When Co5NiPd4 in P3m1 (-1% uniaxial strain along [1-100]) is calculated with PBEsol (remark: doubtful), the D(E) averaged from about 0.2 eV below to about 0.2 eV above E_F is 0.992 states/eV per atom, the electron spin polarization in an energy window around E_F is -66.74 % and the ΔE vs. the undeformed cell is 0.994 meV atom⁻¹. When Co4Cu5Pt in P3m1 is calculated with EAM (force field), the bulk modulus B is 149 GPa. We ran HSE06 on Cd2PbSTe2 in Imm2 (+1.5% biaxial strain in the (001) plane) and found that its length of lattice vector a is 4.556 Å, its b-axis length is 4.835 Å, its c-axis length is 19.39 Å, its volumetric mass density is 5.593 g cm⁻³, its nearest-neighbor distance averaged over all atoms is 2.769 Å and its shortest Te nearest-neighbour distance is 2.825 Å. We ran r²SCAN on V5CoSi2 in P-4m2 (+3.6% uniaxial strain along [110]) and found that its D(E) averaged from about 0.2 eV below to about 0.2 eV above E_F is 0.739 states/eV per atom and its axial stress under uniaxial loading (tensile positive) is 10.72 GPa. When AsB8N2P3Sb2 in C2 is calculated with LDA, the electron effective mass is 0.30 m0. When Co7Mn in Im-3m is calculated with PBEsol, the volume is 11 A^3/atom. We ran HISS on CCdCr2 in Cm (spins parallel) (remark: doubtful: the cell isn't fully relaxed) and found that its D(E) averaged from about 0.4 eV below to about 0.4 eV above E_F is 0.236 states/eV per atom, its electron spin polarization in an energy window around E_F is -18.12 % and its max. atomic spin moment m_s is 3.138 Bohr magnetons. When He in Fm-3m (at 4 GPa) is calculated with GW (G0W0@HSE06), the calculated E_gap is 27.6 eV. We ran r²SCAN on Co5Cu2Ru in Immm and found that its longest Ru bond length in the first coordination shell is 2.555 Å. We ran MACE-MPA-0 (machine-learned potential) on Co7Mo2Nb4 in R3m and found that its Hill-averaged shear modulus G_H is 81.46 GPa, its aggregate Young's modulus Y (VRH) is 216.1 GPa, its elastic stiffness c11 is 317.2 GPa, its elastic stiffness c12 is 151.7 GPa, its elastic stiffness c13 is 145.8 GPa and its elastic stiffness c33 is 351.3 GPa. When AsB6NP4 in P3m1 (at 2.5 GPa) is calculated with HSE06, the volume strain ε_V is -1.329 %. When Mo3NbSc2 in R-3m is calculated with mBEEF, the D(E) averaged from about 0.2 eV below to about 0.2 eV above E_F is 1.241 states/eV per atom.